crystal, case, method, remark, smallest-magnitude principal value of the ⁶⁹Ga hyperfine tensor [MHz], intermediate-magnitude principal value of the ⁶⁹Ga hyperfine tensor [MHz], largest-magnitude principal value of the ⁶⁹Ga hyperfine tensor [MHz]
gallium mononitride, "V_N-Mn_Ga, charge +2, spin 3/2, about Cs symmetry, nucleus: Ga with 3 N at 1.89 Å, 3.45 Å from the atom with the most spin", HSE06 hybrid DFT, may be spin-contaminated; the isotropic part lacks core polarization, 5.77, 6.29, -15.9